Simulation summary

Q: What does RPBE give for atomic F adsorbed on bare CoSi2(111), ending in a Si-Co-Si trilayer (at an adsorbate coverage of 0.91 per square nanometre)?
A: The shortest bond length between an F atom of the adsorbate and an Si atom of the surface is 1.64 Å.